Calculated properties

Pb4 Se5 Sr2 Te1 (space group No. 12)
functional: DFT (r2SCAN)
electron effective mass: 0.23 m_0

Cl1 K1 Mo1 O5 P1 (space group No. 129), (1 0 0) face, film thickness 9.7 Å
functional: DFT (LDA)
remark: doubtful: it includes the strain energy of another functional's geometry
γ_surf: 0.67 J m-2

Fe1 Ga2 Mn1 Pt2 Ti2 (space group No. 115)
functional: DFT-PBEsol
density of states within about 0.4 eV of the Fermi energy: 0.437 states/eV per atom
spin polarization near the Fermi level: 18.88 %
highest spin moment of any atom: 1.362 Bohr magnetons

Pb6 S3 Se2 Te1 (space group No. 164), neutral antisite Te on the Se sublattice, 36 atoms per supercell
functional: TASK
calculated largest gap near E_F: 1.242 eV
calculated energy gap between occupied and unoccupied states: 1.242 eV

Rh2 Ru1 (space group No. 164)
functional: DFT (r2SCAN)
calculated bandgap: 0.00 eV

Pd2NiAg3Sn2 (space group Pm), Pt substituting for Pd (site 2 of 2), 1 in 8
functional: DFT (r2SCAN)
energy of substitution: 0.13 eV

Ni2 Pt1 Zr2 (space group No. 127)
functional: DFT (r2SCAN)
a-axis length: 6.930 Å
c lattice constant: 3.275 Å

C1 N2 Zr6 (space group No. 162)
functional: DFT-PBEsol
density of states within about 0.4 eV of the Fermi energy: 0.830 states/eV per atom

Ir1 Y3 (space group No. 62)
functional: hybrid DFT (HSE06)
remark: doubtful: it includes the strain energy of another functional's geometry
formation energy from the elements: -0.65 eV atom⁻¹

Ba1 O3 Ru1 (space group No. 186), F at the O position, 16.7% F substitution
functional: r²SCAN+SOC
density of states within about 0.4 eV of the Fermi energy: 0.472 states/eV per atom

S2 Sn1 Te2 Zr1 (space group No. 156), Bi at the Sn position (next to 6 S), 1 out of 8
functional: MS-PBEl
density of states within about 0.4 eV of the Fermi energy: 0.320 states/eV per atom

hexagonal perovskite Ba5Ta4O15, Ir at the Ta position (3-fold site), 1 out of 4
functional: DFT (r2SCAN)
total magnetic moment per cell: 2 Bohr magnetons

ferroelectric LiNbO3, Te at the Nb position, 25% Te substitution
functional: DFT (r2SCAN)
a-axis length: 5.149 Å
c lattice constant: 13.93 Å
mean distance between the dopant and its 6 nearest neighbours: 2.044 Å
relative change in mean atomic volume: 0.763 %

Br1 H3 O1, neutral Br vacancy in a sheet, 35 atoms per supercell
functional: r²SCAN+D3(BJ)-ATM
remark: doubtful
ionization potential (IP): 4.66 eV

Ca1 Mg1 Sb2 (space group No. 59)
functional: PET-OMAD-S (machine-learned potential)
remark: without LO-TO splitting
highest phonon wavenumber at q = 0 (without LO–TO splitting): 282 cm⁻¹

La6CoRhC8 (space group P-1)
functional: DFT (r2SCAN)
density of states within about 0.4 eV of the Fermi energy: 0.329 states/eV per atom